Computed values

According to optB86b-vdW, Si₆H₂₂N₂O₆P₂ in No. 14 has a calculated bandgap energy of 4.1 eV. According to PBE0, HgZn₇Se₇Te in No. 156 (+2% [0001] uniaxial strain) has a calculated bandgap energy of 1.6 eV.